Computed values

DFT-r2SCAN run on NbW6Mo5 (space group Immm), neutral interstitial H, calculated in a cell of 24 atoms finished: density of states within about 0.4 eV of the Fermi level = 0.443 states/eV per atom
DFT-PBEsol run on KYO2 (space group P63/mmc), (11-20) slab, 8.6 Å thick film finished: surface energy = 1.1 J/m2
N12 run on Ca2Pt4GaSi3 (space group P-4m2), neutral interstitial H, calculated in a cell of 40 atoms finished: density of states within about 0.4 eV of the Fermi level = 0.479 states/eV per atom
DFT-PBEsol run on NbCr4Ga (space group F-43m), neutral Cr antisite on the Ga site, calculated in a cell of 24 atoms finished: density of states within about 0.4 eV of the Fermi level = 0.784 states/eV per atom, spin polarisation near the Fermi level = 6.20 %, net spin moment of the cell = 1.018 μB, largest spin moment on one atom = 1.137 μB